Computed values

gas-phase reaction CH3C(O)CHCCH2 → CH3CO + CH2CCH / r2SCAN-D4//PBE0-D3(BJ) (remark: not checked against measurements) / enthalpy of reaction at 298 K: 301.5 kJ/mol
wurtzite GaN with Er on 4.17% of the cation sites, stress-free, one quasi-random Ga46Er2N48 cell, uniform polarization reversal through the layered hexagonal structure / DFT (LDA) (remark: the same calculation in r2SCAN+rVV10 missed its lab check; real films switch at far lower fields) / intrinsic coercive field from the maximum slope of the switching path, forward: 39.0 MV/cm / intrinsic coercive field from the maximum slope of the switching path, backward: 39.1 MV/cm
elementary step CHC* → C2* + H* on N-covered Ru(0001) with 5.9 preadsorbed N atoms per nm², in-plane cell area 1.02 nm² / RPBE//rev-vdW-DF2 (remark: the layer rearranges into a higher form than its reference, and a lower one may exist) / transition-state energy relative to the adsorbed reactant: 1.79 eV / transition-state energy relative to the separately adsorbed products: 1.07 eV / transition-state destabilization relative to the clean surface, both energies referenced to the gas (positive = less stable): 1.29 eV
dissociative electron capture by gaseous VBr4 to give VBr3⁻ and atomic bromine / PBE0-D3(BJ)//ωB97X-D3(BJ) (remark: not checked against measurements) / 0 K thermochemical limit for the reaction: -0.66 eV
hydroxylated wurtzite ZnO(10-10), with 3.0 terminal OH, 3.0 bridging OH and 3.0 H2O per nm², reaction O-H* + SiMe3(NMe2) → O-SiMe3* + HNMe2 (first ligand exchange), A = 1.34 nm² per surface cell / HSE06-D3(BJ)//r2SCAN+rVV10 (remark: not checked against measurements) / E_ads before reaction (negative = bound): -0.76 eV / reaction energy from separated reactants to separated products: -0.56 eV / reaction energy at the most stable site found, from separated reactants to separated products: -0.95 eV / reaction energy from separated reactants to adsorbed products, before desorption: -0.89 eV / desorption energy E_des (gaseous product): 0.32 eV
rutile GeO2 [P42/mnm], F on O's site next to a vacancy of Ge, charge -2, spin 1/2, about Cs symmetry, nucleus: O with 2 Ge at 1.77 to 1.78 Å, 2.79 Å from the atom with the most spin, mean of 2 alike / hybrid DFT (HSE06) / ¹⁷O hyperfine coupling (Axx + Ayy + Azz)/3: -6.78 MHz / anisotropic part b of the ¹⁷O hyperfine interaction (A∥ = a_iso + 2b): -3.19 MHz / integrated spin magnetization in the atom's Voronoi volume: 0.017 electrons / s-orbital spin population in the atom's PAW sphere: 0.001 electrons / local p-channel spin population (PAW-sphere projection): 0.015 electrons
cubic BN [F-43m, no. 216], As substituting for B, electrically neutral / PBEsol (partly with r2SCAN force constants) + T-matrix and Boltzmann transport (remark: the same calculation in r2SCAN missed its lab check; from a small supercell, whose images affect the defect strongly) / phonon thermal conductivity at 300 K and a defect density of 1 × 10¹⁷ cm⁻³: 863 W/m-K / lattice thermal conductivity at 300 K for a defect concentration of 1 × 10¹⁸ cm⁻³: 818 W/m-K / lattice heat conductivity for 1 × 10¹⁹ defects per cubic centimeter at 300 K: 614 W/m-K / kph (300 K, defect conc. 1e20 cm⁻³): 269 W/m-K / 300 K lattice thermal conductivity at a defect density of 1E21 cm-3: 81.6 W/m-K
aqueous ScF2(H2O)-OSc(OH)2(H2O) + HF reaction (Sc–O cleavage, Sc2O3 cluster model), 3 additional explicit waters, etchant concentration 1 mol/L, via initial coordination of the entering group to the metal / r2SCAN-D4/SMD//B3LYP-D4 (remark: this method missed its lab check; includes the metal's uptake of water; the metal may hold too few waters; forms with a further bridge, which can be much lower, were left out) / relative Gibbs energy of the pre-reactive complex (25 °C, separated reactants as zero): -78.4 kJ/mol / ΔG of TS1 for Sc-F bond formation at 25 °C with respect to the separate reactants: -61.9 kJ/mol / G(intermediate) − G(separated reactants) at 25 °C (bond intact, new non-aqua ligand on the metal): -120.4 kJ/mol / G_rel of the product complex (25 °C, reference: infinitely separated reactants): -76.6 kJ/mol